At the rev-vdW-DF2 level, the band of the Si-O stretch of OH bonded to Si (one mode per cell) at the reacting site after the step O-H* + SiPh(OMe)3 → O-SiPh(OMe)2* + MeOH on a-SiO₂ surface at a coverage of 4.1 OH/nm² (1.5 nm² cell) (remark: not checked against measurements; one small patch, and a learned potential made the glass; the product may have lower forms) shows an IR band intensity per simulation cell (electric field along the surface normal) of 25 km/mol.